Computed values

Calculations on ordered W0.75Mo0.25 in Pm-3n with r2SCAN+rVV10 yield a total magnetic moment per atom of 0.00 μ_B/atom.

Calculations on Li7MgTe2 in R3m with r2SCAN+rVV10 yield an E_form of -0.59 eV per atom.

Calculations on Sn3TeSe2 in Pnma with r2SCAN+rVV10 yield a theoretical density of 6.12 g/cm³ and an energy above the lowest-energy combination of other phases of 17 meV/atom.

With r²SCAN, we obtain for CuBe4 in I-4 a total magnetic moment per atom of 0.00 μ_B/atom.

With anisotropic Eliashberg theory in PBEsol, we obtain for RhGa5 in I4/mcm a superconducting transition temperature from anisotropic Eliashberg theory of 3.3 K.

Calculations on the (001) surface of Ir2Pt6BeSi3 in P-4m2 with r²SCAN yield a surface energy γ of 1.99 J/m^2.

Calculations on MgZr3P4 in Pm-3m (spin-orbit: if heavy) with phonons alone in r2SCAN, at 300 K yield a ρ_ph(300 K) from r2SCAN with any SOC correction of 29.91 μΩ·cm and an electron MFP at room temperature (r²SCAN, incl. SOC correction if any) of 5.8 nm.

Calculations on the (110) surface of Cs4Te3S3 in P21 with r2SCAN+rVV10 (remark: perhaps lowered by a distortion) yield a surface energy γ of 0.29 J/m^2.

With r²SCAN, we obtain for Cu7Cd6 in I-43m a theoretical density of 9.14 g/cm³, a cohesive energy per atom of 2.55 eV per atom and a density of states at the Fermi energy of 0.398 per eV per atom.

Calculations on MgZnS2 in P-4m2 with ensemble Monte Carlo (on r2SCAN's valleys corrected by HSE06) yield an average electron velocity over the first 50 nm at 100 kV/cm of 1.57 10⁷ cm/s and a drift velocity of electrons in an electric field of 100 kV/cm of 1.74 10⁷ cm/s.

With r2SCAN+rVV10, we obtain for ErCl3 in Pnnm a modulus of rigidity (G) of 13 GPa and a Young's modulus E of 32 GPa.

With r²SCAN, we obtain for LiNi4H5 in I4/m a total magnetic moment per atom of 0.00 μ_B/atom.